Simulation summary

ordered GaSe0.5S0.5 (P3m1, no. 156), ordered P3m1 structure with 33% unlike-atom pairs / r2SCAN (remark: doubtful: it includes the strain energy of another functional's geometry) / energy relative to the P-6m2 order with 33% unlike pairs: -0.054 meV/atom
TaAsCl (P-3m1, no. 164) / PET-OMat-S (machine-learned potential) (remark: doubtful: it includes the strain energy of another functional's geometry) / energy relative to the P-6m2 order with 33% unlike pairs: 12.11 meV/atom
ordered AlSe0.5S0.5 (P-6m2, no. 187), ordered P-6m2 structure with 0% unlike-atom pairs / PBE+D3 (remark: doubtful: it includes the strain energy of another functional's geometry) / energy relative to the P-6m2 order with 33% unlike pairs: -0.055 meV/atom
ScTaInC (P3m1), P3m1 order with 17% unlike pairs / SCAN (remark: doubtful: it includes the strain energy of another functional's geometry) / energy relative to the P-6m2 order with 33% unlike pairs: 40.44 meV/atom